r2SCAN meta-GGA run on amorphous InGaZnO4 (cooled at 270 K/ps), O atom (bonded to 3 In; 2.88 Å from the defect) at an O vacancy holding one H (charge -1; as H on metal; the missing O was bonded to 1 In, 1 Ga and 2 Zn; nearest metals Ga at 1.9 Å, Zn at 2.4 Å, Zn at 2.5 Å, In at 2.9 Å and Ga at 3.4 Å) (remark: such values missed their lab check; a learned potential made the glass; it may ionize in a larger cell; metals trap two of the electrons, and in HSE06 such forms are almost never as stable as charge +1) finished: ¹⁷O quadrupole coupling C_Q (eQV_zz/h) = 4.52 MHz, η_Q = 0.77